Computed values

intragranular diffusion of S in bulk Cu
functional: rev-vdW-DF2
remark: the same calculation in r2SCAN missed its lab check
activation energy of diffusion, Ea, with any defect formation energy included: 1.43 eV

intragranular diffusion of B in bulk Ru
functional: RPBE
remark: the same calculation in r2SCAN missed its lab check
activation energy of diffusion, Ea, with any defect formation energy included: 1.67 eV

intragranular diffusion of Pt in bulk Rh
functional: RPBE
remark: the same calculation in r2SCAN missed its lab check
activation energy of diffusion, Ea, with any defect formation energy included: 3.35 eV